First-principles data

## aqueous cleavage of the Si-N bond of Si(OPO(OH)2)(OH)2-NHSiH3 (a cluster model of nitride in phosphoric acid) by HF with H3O⁺, extra explicit H2O: 3, etchant: 1 mol/L, preassociated, mechanism: associative
r2SCAN-D4/SMD//B3LYP-D4 results
remark: this method missed its lab check; ωB97M-V's Si-N barriers are far below those from measured etch rates
Gibbs energy barrier at 25 °C (largest rise from the reactants or any minimum reached first): 14.9 kJ/mol
log10 of the Eyring rate per bond in s⁻¹ (25 °C, 1 mol/L of preassociated etchant): 10.2

## amorphous HfF4, reaction Hf* + F* + SiBr4(g) → HfBr* + SiFBr3(g) at a top Hf atom (originally bonded to 6 F), 1.39 nm² cell
ωB97M-V//r2SCAN+rVV10 results
remark: not checked against measurements; one site of one small amorphous model
reaction energy of the ligand's uptake: -0.37 eV

## InGaZnO4 (P2/m), Al on Zn's site next to N on O's site, with its cations ordered, in its lowest form at each charge
DFT-HSE06 results
remark: not checked against measurements
relaxation volume (charge 0): -4.5 Å³
slope of the formation energy with tensile biaxial strain in the (001) plane (charge 0): 66 meV/%
slope of the formation energy with tensile strain under uniaxial stress along [100] (charge 0): 26 meV/%

## dissociative electron attachment to gas-phase GeClBr2 yielding Br⁻ and GeClBr
CCSD(T)//ωB97X-D3(BJ) results
remark: not checked against measurements
thermochemical threshold energy at 0 K: -1.89 eV

## gas-phase silylation reaction GaF3 + Si2H6 → Ga(SiH3)F2 + SiH3F
r2SCAN-D4//ωB97X-D3(BJ) results
remark: not checked against measurements
activation enthalpy at 298 K (from separated reactants, singlet path): 18.3 kJ/mol

## the gas-phase reaction BCl2I → BClI + Cl
a collision-limit estimate on CCSD(T)//PBE0-D3(BJ) results
remark: not checked against measurements
log10 of an upper bound on the high-pressure rate constant in s⁻¹ (200 °C): -35.7
log10 of an upper bound on the high-pressure rate constant in s⁻¹ (300 °C): -26.5
log10 of an upper bound on the high-pressure rate constant in s⁻¹ (400 °C): -20.0

## Al in place of Ti at the head-to-tail 90° domain wall on (101) in tetragonal PbTiO3, charge -1, defect at (0.5, 0.5, 0.5) of the non-polar parent's cell, one defect per 89 Å² of wall
r2SCAN+rVV10 results
remark: not checked against measurements; the periodic cell distorts the wall's potential step; uncorrected for its images' field, which can attract the wall
binding energy to the wall (positive if they attract): 0.102 eV
size of its energy difference between the two domains: 0.000 eV

## Si-doped monoclinic ZrO2 (P21/c) with 6.25% of cation sites doped and uncompensated O vacancies on 3.12% of O sites, no applied stress, one SQS realization with cell contents Zr30Si2O62
DFT (LDA) results
remark: not checked against measurements
energy relative to the polar Pca21 phase: -18.0 meV per formula unit

## Al,Ge-codoped m-HfO2 (P21/c), 12.5% Al and 6.25% Ge per cation site, compensating V_O on 3.12% of O sites, no applied stress, one SQS realization with cell contents Hf26Al4Ge2O62
r2SCAN+rVV10 results
effective coordination number of Al: 4.9
mean bond length of Al: 1.883 Å
effective coordination number of Hf: 6.4
mean bond length of Hf: 2.109 Å
effective coordination number of Ge: 5.1
mean bond length of Ge: 1.871 Å

## the aqueous oxidation of the Si-Si bond of Si(OH)F2-SiH3 (a cluster model of silicon) by HO2⁻, 3 further explicit waters, etchant at 1 mol/L, multistep oxidation
r2SCAN-D4/SMD//B3LYP-D4 results
remark: this method missed its lab check
Gibbs energy of the reactant complex relative to the separated reactants (25 °C): -32.5 kJ/mol
Gibbs energy of the first transition state relative to the separated reactants (Si-O forms and 2 H transfers, 25 °C): -5.3 kJ/mol
Gibbs energy of the intermediate relative to the separated reactants (adduct, 25 °C): -43.2 kJ/mol
Gibbs energy of the second transition state relative to the separated reactants (Si-O forms, Si-Si breaks, O-O breaks and H transfer, 25 °C): -47.2 kJ/mol
Gibbs energy of the product complex relative to the separated reactants (25 °C): -578.5 kJ/mol

## slab model of the tetragonal ZrO2 (110) surface (P42/nmc, free-standing, 6 cation layers), Miller indices referred to a 3.6 × 3.6 × 5.2 Å cell, under -1.5% biaxial strain, clean surfaces
r2SCAN on r2SCAN+rVV10 geometries results
remark: not checked against measurements; it may have no barrier to the lower form; only metastable
surface energy (mean of both faces, relative to the equally strained crystal): 1.77 J/m2
energy relative to the bulk monoclinic (P21/c) phase without strain: 581.1 meV per cation
magnitude of the difference between its faces' vacuum levels: 0.01 eV

## gaseous ZrMeF2, name: difluoro(methyl)zirconium
CCSD(T)//ωB97X-D3(BJ) results
remark: not checked against measurements
vertical ionization energy: 7.62 eV
adiabatic ionization energy: 7.31 eV
vertical electron affinity: 0.87 eV
adiabatic electron affinity: 0.95 eV
anion vertical detachment energy: 0.97 eV

## hydroxylated α-Al2O3(0001) surface (15.3 bridging OH nm⁻²), reaction (O)2AlMe* + H2O → (O)2Al(OH)* + CH4 (co-reactant's ligand exchange; following O-H* + AlMe3 → O-AlMe2* + CH4 and then O-H* + O-AlMe2* → (O)2AlMe* + CH4; the grafted Al is bonded to one Al, two O and one OH of the surface), periodic surface cell, 1.37 nm²
transition-state theory on HSE06-D3(BJ)//r2SCAN+rVV10 results
remark: r2SCAN+rVV10 missed its lab check on barriers; a higher saddle may lie on the way
log10 of the rate of crossing the barrier in s⁻¹ (from the gas at 1 Torr, per free site, 100 °C): -5.9
log10 of the rate of crossing the barrier in s⁻¹ (from the gas at 1 Torr, per free site, 200 °C): -4.3
log10 of the rate of crossing the barrier in s⁻¹ (from the gas at 1 Torr, per free site, 300 °C): -3.3
log10 of the rate of crossing the barrier in s⁻¹ (from the gas at 1 Torr, per free site, 400 °C): -2.5
log10 of the rate constant of crossing the barrier in s⁻¹ (from the adsorbed state, 100 °C): -3.8
log10 of the rate constant of crossing the barrier in s⁻¹ (from the adsorbed state, 200 °C): -0.5

## the aqueous cleavage of the In-As bond of InCl2(H2O)-AsH2 (a cluster model of InAs) by water, 3 further explicit waters, in pure water, hydrolysis
ωB97M-V/C-PCM//B3LYP-D4 results
remark: this method missed its lab check; includes the metal's uptake of water; the metal may hold too few waters
Gibbs energy of the reactant complex relative to the separated reactants (25 °C): 10.6 kJ/mol
Gibbs energy of the first transition state relative to the separated reactants (H transfer, 25 °C): 99.7 kJ/mol
Gibbs energy of the intermediate relative to the separated reactants (with the bond whole and no new group other than water on the metal, 25 °C): 37.0 kJ/mol
Gibbs energy of the second transition state relative to the separated reactants (In-As breaks, 25 °C): 44.6 kJ/mol
Gibbs energy of the product complex relative to the separated reactants (25 °C): 45.2 kJ/mol

## wurtzite-structure GaN containing 8.33 at.% calcium and 8.33 at.% hafnium relative to total cations, unstressed single-domain crystal, disorder represented by a single Ga40Ca4Hf4N48 quasirandom cell
r2SCAN+rVV10 results
remark: not checked against measurements
piezoelectric constant e33: 1.13 C/m²
piezoelectric constant e31: -0.47 C/m²
piezoelectric constant e15: -0.32 C/m²
piezoelectric constant e31,f of a clamped film: -0.88 C/m²

## vapor-phase conversion of AlF3 and SiH2I2 into AlF2I and SiH2FI by exchange of ligands
CCSD(T)//ωB97X-D3(BJ) results
remark: not checked against measurements; its basis overbinds saddles with such heavy atoms, so the barrier is probably too low
activation enthalpy at 298 K (from separated reactants, singlet path): -1.8 kJ/mol